C interstitial at the NiAl(110)/wurtzite AlN(000-1) CSL interface with N-terminated AlN, one solute atom per 0.93 nm², matched at 8:11 surface cells, rotated by 12.4°, AlN strained by 3.7% and -2.7% / r²SCAN (remark: not checked against measurements; an idealized interface, with no sites tried inside the AlN; the conductor would break within itself first; includes a transfer of charge that parted faces wouldn't have) / ΔEFS of an interstitial solute, bulk NiAl site to AlN fracture surface (negative if bound): -4.67 eV